Calculated properties

| formula | symmetry | case | functional | remark | result | lab value |
|---|---|---|---|---|---|---|
| BaAu2AlGa | Pmm2 | 1 + 1 superlattice | PBEsol | doubtful: two programs disagree under PBEsol | optical reflectance for 589 nm light 69.37 %; refractive index at a wavelength of 589 nm 2.030; extinction coefficient at 193 nm 1.725 | - |
| tetragonal ZrNbAl | P4/nmm | - | LDA | - | optical reflectance for 589 nm light 50.88 %; refractive index at a wavelength of 589 nm 3.403; extinction coefficient at 589 nm 2.885; refractive index at a wavelength of 193 nm 1.637; extinction coefficient at 193 nm 1.865 | - |
| tetragonal Lu₂BiO₂ | I4/mmm | - | r2SCAN | doubtful | optical reflectance for 589 nm light 5.835 %; refractive index at a wavelength of 589 nm 0.760 | - |
| trigonal Sr₂MnZnO₂Se₂ | P3m1 | - | r2SCAN | - | optical reflectance for 589 nm light 16.48 %; refractive index at a wavelength of 589 nm 2.367; extinction coefficient at 589 nm 0.029; refractive index at a wavelength of 193 nm 2.303; extinction coefficient at 193 nm 1.347 | - |
| monoclinic ZrTaNbN | P2₁/m | SL with (m, n) = (2, 2) | r2SCAN | - | optical reflectance for 589 nm light 56.55 %; refractive index at a wavelength of 589 nm 2.558; extinction coefficient at 589 nm 3.300; refractive index at a wavelength of 193 nm 1.672; extinction coefficient at 193 nm 2.473 | - |
| tetragonal BaSrZn₂Si₂ | P4mm | - | r2SCAN | - | optical reflectance for 589 nm light 51.18 %; refractive index at a wavelength of 589 nm 4.934; extinction coefficient at 589 nm 2.284; refractive index at a wavelength of 193 nm 0.843; extinction coefficient at 193 nm 1.853 | - |
| orthorhombic Pd₅Sn | Cmmm | - | LAK | - | optical reflectance for 589 nm light 59.59 %; refractive index at a wavelength of 589 nm 2.289; extinction coefficient at 589 nm 3.441; refractive index at a wavelength of 193 nm 1.160; extinction coefficient at 193 nm 1.494 | - |
| inverse Heusler Fe₂CoGe | - | - | PBEsol | doubtful: two programs disagree under PBEsol | optical reflectance for 589 nm light 61.43 %; extinction coefficient at 589 nm 3.845 | - |
| trigonal Cu₃Ni₃Sn₂ | P3̄m1 | SL with (m, n) = (2, 2) | PBEsol | - | optical reflectance for 589 nm light 55.51 %; refractive index at a wavelength of 589 nm 2.286; extinction coefficient at 589 nm 3.124; refractive index at a wavelength of 193 nm 1.496; extinction coefficient at 193 nm 2.219 | - |
| tetragonal FeSi₂ (iron disilicide) | P4/mmm | - | rMS-RPBEl | - | optical reflectance for 589 nm light 46.54 %; refractive index at a wavelength of 589 nm 4.140; extinction coefficient at 589 nm 2.135; refractive index at a wavelength of 193 nm 2.359; extinction coefficient at 193 nm 3.326 | FeSi2 (β, Cmce): refractive index = 5.6 |
| Zr2Nb2AlGa | P4mm | 1 + 1 superlattice | r2SCAN | - | optical reflectance for 589 nm light 48.18 %; refractive index at a wavelength of 589 nm 2.983; extinction coefficient at 589 nm 2.676; refractive index at a wavelength of 193 nm 1.755; extinction coefficient at 193 nm 1.771 | - |
| AgCuCdSnSe4 | I-4 | - | SG4 | - | optical reflectance for 589 nm light 22.18 %; refractive index at a wavelength of 589 nm 2.605; extinction coefficient at 589 nm 0.628; refractive index at a wavelength of 193 nm 1.800; extinction coefficient at 193 nm 1.948 | - |